Crystal & Symmetry & Case & Method & Result \\
\hline
orthorhombic SnGeSi₂O₈ & Cmm2, orthorhombic & biaxially strained by +1.6% in the (100) plane & r2SCAN & calculated direct gap E_g,dir 2.808 eV \\
monoclinic CdMnPI & Cm, monoclinic & biaxially strained by +1% in the (001) plane & optB86b-vdW & near-Fermi-level density of states (DOS, window half-width ≈ 0.4 eV) 0.419 states/eV per atom; maximum site-projected spin moment 3.230 μB \\